Computed values

| Formula | Method | Remark | Rate per path of the adatom exchange mechanism with a surface-layer atom at 25 °C [s⁻¹] | Rate per path of the adatom exchange mechanism with a surface-layer atom at 100 °C [s⁻¹] | Rate per path of the adatom exchange mechanism with a surface-layer atom at 250 °C [s⁻¹] | Rate per path of the adatom exchange mechanism with a surface-layer atom at 400 °C [s⁻¹] |
|---|---|---|---|---|---|---|
| single Ir atom adsorbed on Cu(100) | transition-state theory on RPBE with r2SCAN+rVV10's prefactor | the same calculation in r2SCAN+rVV10 missed its lab check on barriers; the prefactor is assumed, and may be tenfold off | 290 | 30000 | 5.9e+06 | 1.1e+08 |
| a single Cu adatom on Ta(110) with Pb in a quarter of its top layer | transition-state theory on RPBE with r2SCAN+rVV10's prefactor | not checked against measurements; the added element's arrangement is assumed; the prefactor is assumed, and may be tenfold off | 1.0 | 330 | 230000 | 8.7e+06 |
| a single Ru adatom on two layers of pseudomorphic Cu on Ru(0001) | transition-state theory on r2SCAN+rVV10 | not checked against measurements; the adatom is metastable, as it's lower once it enters or rearranges the surface; the added element's arrangement is assumed; the prefactor is assumed, and may be tenfold off | 1.6e+07 | 2.7e+08 | 7.2e+09 | 4.7e+10 |
| a single Cu adatom on Mo(110) with Ga in a quarter of its top layer | transition-state theory on r2SCAN+rVV10 | not checked against measurements; the added element's arrangement is assumed; the prefactor is assumed, and may be tenfold off | 0.00011 | 0.19 | 900 | 98000 |
| Rh self-adatom on Rh(110) | transition-state theory on r2SCAN+rVV10 with PBEsol's prefactor | this method missed its lab check on barriers; functionals disagree on its spin; the slab's magnetism may be an artefact; the prefactor is assumed, and may be tenfold off | 0.048 | 25 | 30000 | 1.5e+06 |
| Ir self-adatom on Ir(111) with 25 at.% Au in the outermost layer | transition-state theory on RPBE with r2SCAN+rVV10's prefactor | not checked against measurements; the added element's arrangement is assumed; the prefactor is assumed, and may be tenfold off | 4.4e-08 | 0.00042 | 14 | 4700 |
| W self-adatom on W(110) with 25 at.% Sn in the outermost layer | transition-state theory on RPBE with r2SCAN+rVV10's prefactor | not checked against measurements; the added element's arrangement is assumed; the prefactor is assumed, and may be tenfold off | 4.5e-19 | 6.6e-13 | 7.1e-06 | 0.056 |